Calculated properties

Q: What does ωB97M-V/SMD//B3LYP-D4 give for the second transition state in the aqueous cleavage of the Si-N bond of Si(NH2)3-N(SiH3)2 (a cluster model of silicon nitride) by water (helped by ethylenediamine) (3 further explicit waters, etchant at 1 mol/L, associative path; at this point: H transfer)?
A: The WBI(Si–N_leaving) is 0.65, the net atomic charge of the silicon centre from intrinsic atomic orbitals is 1.68 e and the net atomic charge of the leaving N from IAO population analysis is -1.32 e.

Task: estimate the LAK on r2SCAN geometries result for an O atom (bonded to 4 In at 2.15 to 2.22 Å) in amorphous InGaZnO_x (In/Ga/Zn molar ratio 4/1/1) (defect-free, quenched sample 1) (remark: such values missed their lab check; a learned potential made the glass).
Answer: C_Q(¹⁷O) -1.78 MHz

Q: What does HSE06-D3(BJ)//r2SCAN+rVV10 give for the reaction GeH3SiH3(g) + H* → SiH3* + GeH4(g) (exchange with a surface group; the two bonds swap partners) at a surface Ge atom next to Ge on H-covered Si(001)-2×1 (2.36 nm² cell) (remark: not checked against measurements)?
A: The energy change on reactant adsorption (adsorbed minus separated) is -0.52 eV, the energy of reaction ΔEr (reactants and products both separated) is -0.37 eV, the ΔE (separated reactants → adsorbed products, before desorption) is -0.63 eV and the energy change on desorption of the product molecule (adsorbed → gas) is 0.25 eV.

Q: What does ωB97M-V//ωB97X-D3(BJ) give for gaseous HfCp⁻ (triplet, anion of: (cyclopentadienyl)hafnium) (remark: more diffuse functions might bind the anion more)?
A: The Eel(S = 0) − Eel(S = 1) is 0.16 eV.

Q: What does rev-vdW-DF2//r2SCAN+rVV10 give for the reaction [C5H4N]* + MoO2Cl2 → Cl* + [C5H4N]MoO2Cl* at a full inhibitor layer of pyridine (bound by pyridine → C5H4N* + ½ H2; 4.7 per nm²), less one molecule per cell, on bare (110) face of tungsten (1.48 nm² cell) (remark: not checked against measurements)?
A: The energy change of reaction from isolated reactants to adsorbed products is -2.23 eV.

Task: estimate the DD-RSH-CAM result for P on Si's site in β-Si3N4 (P63/m).
Answer: dNN(P–N) at q = +1 1.65 Å, off-centre displacement of the P atom at charge +1 0.01 Å, dNN(P–N) at q = -1 1.71 Å, off-centre displacement of the P atom at charge -1 1.40 Å, dNN(P–N) at q = -3 1.77 Å and off-centre displacement of the P atom at charge -3 1.78 Å

Task: estimate the RPBE on r2SCAN+rVV10 geometries result for a short-circuited metal-insulator-metal stack (metal: Mo(110), insulator: wurtzite AlN(0001)) (6 cation planes thick, bcc Mo strained to fit the film, abrupt single-domain model) (remark: the same calculation in HSE06 missed its lab check; the film is so thin that its interfaces distort its middle).
Answer: EC − EF at the interface that the polarisation points away from 1.92 eV, electron barrier height for polarization directed toward the interface 2.54 eV, p-type SBH (polarization away from the interface) 2.44 eV and p-type Schottky barrier with polarisation pointing towards the interface 1.82 eV

Q: What does r2SCAN+rVV10 give for wz-GaN with a cation-site Sc concentration of 41.7% ((0001) film at 0% biaxial strain, one quasi-random Ga28Sc20N48 cell)?
A: The volume per cation site is 24.93 Å3, the lattice constant ratio (c/a) is 1.555, the mean u parameter is 0.3897 and the average in-plane stress (positive = tensile, negative = compressive) is 0.0 GPa.

Q: What does r²SCAN give for the CsCl-type RhAl(110) / about 10 Å of melt-quenched TaN / CsCl-type RhAl(110) junction (the lowest in energy of 3 small samples, listed from the bottom up, close-packed rows parallel) (remark: a learned potential made the glass)?
A: The average QTAIM (Bader) charge of the interlayer N atoms is -1.71 e and the average QTAIM (Bader) charge of the interlayer Ta atoms is 1.75 e.

Q: What does r2SCAN+rVV10 give for a free-standing (001) slab of polar orthorhombic (Pca21) HfO2 with 12 cation layers (polar axis c, with 2 H2O taken up on each face and 1 × (H⁺ taken off on the positive face and H⁺ added on the negative face) per 26 Å² cell) (remark: not checked against measurements)?
A: The average bond length d_avg in cation layer 1 counted from the face on the positive side of the polarization is 2.128 Å, the average bond length d_avg in cation layer 2 counted from the face on the positive side of the polarization is 2.132 Å, the average bond length d_avg in cation layer 3 counted from the face on the positive side of the polarization is 2.132 Å, the average bond length d_avg in cation layer 4 counted from the face on the positive side of the polarization is 2.132 Å, the average bond length d_avg in cation layer 5 counted from the face on the positive side of the polarization is 2.132 Å and the average bond length d_avg in cation layer 6 counted from the face on the positive side of the polarization is 2.132 Å.

Q: What does scalar-relativistic MP2 give for an isolated pair of neutral N and Re atoms (lowest electronic state found, head-on collision, by centre-of-mass energy) (remark: not checked against measurements)?
A: The distance of closest approach at 300 eV is 0.661 Å, the distance of closest approach at 1000 eV is 0.4608 Å and the distance of closest approach at 3000 eV is 0.3111 Å.

Task: estimate the LDA + Landauer transport result for Co at the Σ5 (210)[001] symmetric tilt grain boundary in fcc Rh (substituting for Rh, 6.19 solute atoms per nm²) (remark: the same calculation in r2SCAN missed its lab check on pure metals' clean boundaries; what a magnetic solute adds depends strongly on the functional; may not be converged).
Answer: increase in resistance-area product over the clean boundary 0.14 fΩ m², specific resistance 0.457 fΩ m², mean electron reflection probability 51.7 % and Landauer conductance per unit area 1.133 ×10¹⁵ S/m²